DFT results

According to PBE+U, Co1 Cr1 O6 Y2 (P2₁/c) has a magnetic moment of 0.30 μB/atom.
At the PBE level, F6 Hf1 Mn1 (Fm3̄m) shows a magnetic moment of 0.62 μB/atom.
At the WC level, MnSnBi (Fmmm) (-2.25% biaxial strain in the (010) plane) shows a magnetic moment of 0.98 μB/atom.
At the PBE+U level, Cs1 F10 Fe1 In2 (Pmma) shows a magnetic moment of 0.00 μB/atom.
According to PBE+U, Mn9Ag2CuO16 (C222) has a magnetic moment of 1.21 μB/atom.
At the PBE level, Fe1 Mn1 Pt2 (Pmmm) shows a magnetic moment of 0.00 μB/atom.
According to PBEsol, Cl3 Co1 Na1 (Cmcm) has a magnetic moment of 0.60 μB/atom.
According to r2SCAN, Hf1 N2 V1 (Imm2) has a magnetic moment of 0.25 μB/atom.
At the rSCAN level, C1 N1 Ti1 W1 (P3m1) shows a magnetic moment of 0.24 μB/atom.
According to PBEsol, Ba1 Mn1 O5 Y2 (Immm) (+0.8% uniaxial strain along [100]) has a magnetic moment of 0.46 μB/atom.
According to rev-vdW-DF2, CrBr3 (R-3) (-1% uniaxial strain along [1-100]) has a magnetic moment of 0.75 μB/atom. Measurements on unstrained CrBr3 (R-3) find a saturation moment per atom of 0.75 μB (extrapolated to 0 K).
At the r2SCAN level, nickel shows a magnetic moment of 0.70 μB/atom. When it is measured, the saturation moment per atom is 0.6 μB (bulk).